Formula, Space group, Theory, Volume [Å³/atom]
Ta₂Te₉, #15, rev-vdW-DF2, 32
Ag3TlGa2Se6, I-4, PET-OMAD-S (machine-learned potential), 26